Calculated properties

PBEsol on HSE06 geometries predicts that germanium incorporated on the zirconium sublattice in monoclinic ZrO2 [No. 14] (charge +1, spin 1/2, about C1 symmetry, nucleus: Zr with 7 O at 2.03 to 2.22 Å, 2.21 Å from the atom with the most spin) has a ⁹¹Zr quadrupole coupling constant CQ of -37.0 MHz and an integrated spin magnetization in the atom's Voronoi volume of -0.009 electrons.